Calculated properties

Formula	Space group	Case	Method	Remark	Result
Ca4SrS5	C2/m	-	DFT (r2SCAN)	-	softest optical mode frequency at q = 0 (negative if unstable) 102.8 cm-1; mean high-frequency relative permittivity 4.526; isotropically averaged refractive index n(λ → ∞) 2.127
Cd2OTe	I-42d	(001) biaxial strain, ε∥ = +3%, ε⊥ = 0	PET-OMat-S (machine-learned potential)	without LO-TO splitting	maximum zone-center phonon frequency (no LO-TO splitting) 339 cm-1
LiNaBr2	P4/mmm	-	HSE06@PBE	-	theoretical energy gap 5.62 eV
In2CaSiGe	C2/m	-	DFT (r2SCAN)	-	volume 24.7 Å^3/atom